DFT results

Q: What does transition-state theory on r2SCAN+rVV10 (no better than guessing on published processes) give for the initial uptake of HfI4 with no inhibitor on clean TiN(100) versus amorphous SiO2 with a surface OH density of 4.1 per nm² (precursor at 10 Pa) (remark: this method missed its lab check on sticking probabilities; first steps on ideal surfaces, not a film's selectivity; one patch of a glass that a learned potential made; the reference surface relaxed to a lower form; the slab has a lower form; this approach missed its lab check on selectivity; uptake on TiN(100) may be too high)?
A: The log₁₀ of the uptake-rate ratio of TiN(100) to SiO2 at 150 °C is 0.0, the log₁₀ of the uptake-rate ratio of TiN(100) to SiO2 at 250 °C is 0.0 and the log₁₀ of the uptake-rate ratio of TiN(100) to SiO2 at 350 °C is 0.0.